Simulation summary

compound  symmetry  method  intrinsic resistivity at 300 K [micro-ohm cm]
Ir3ZrCa2  P6_3/mmc  r2SCAN meta-GGA  98.0